First-principles data

Calculations on Ca3Nb4O12F2 (space group R-3m) with r²SCAN shifted to the HSE06 gap yield an energy at which direct absorption first reaches 1 per micrometre of 4.60 eV, a theoretical absorption onset relative to the band gap of 0.39 eV, an energy at which direct absorption first reaches 10 per micrometre of 5.08 eV, an α_dir(589 nm) of 0.00 per μm and a photovoltaic efficiency limit of a 0.5 μm film from direct optical transitions of 0.0 %. Calculations on Ce1 Cl6 Mn1 (space group C2/m) with r²SCAN+U+rVV10 yield a Curie temperature of 8.7 K, a TMF of 14 K, a θCW of 14 K, a magnon band width of 2.4 meV, a magnon stiffness of 6.0 meV Å² and an exchange constant A of 0.06 pJ/m. Calculations on full-Heusler Co2TiGa with r²SCAN yield a stiffness matrix element C11 of 285 GPa, a stiffness matrix element C12 of 122 GPa and a stiffness matrix element C44 of 135 GPa. Calculations on Ce2 N6 Re1 Ti1 (space group P2_1/c) with r²SCAN yield a formation energy from the elements of -1.24 eV/atom.